{"compound": "Cu2CrSe4", "space_group": "#111", "system": "gallium at the chromium position (Ga_Cr), 1 in every 4 substituted", "method": "rev-vdW-DF2", "calculated HOMO-LUMO energy gap ΔEHL [eV]": 0.000}